First-principles data

Crystal, Case, Functional, Remark, Isotropic part of the ²⁹Si hyperfine tensor [MHz], ²⁹Si anisotropic HFCC A_aniso (A∥ = A_iso + 2A_aniso) [MHz]
diamond cubic Si, "Sn_Si–C_i pair, charge +1, spin 1/2, about Cs symmetry, nucleus: Si with 1 C at 1.78 Å and 3 Si at 2.31 to 2.65 Å, 1.78 Å from the atom with the most spin", HSE06, "sensitive to the k-mesh; rough, as it's sensitive to the k-mesh; the isotropic part lacks core polarization", 38.9, -0.91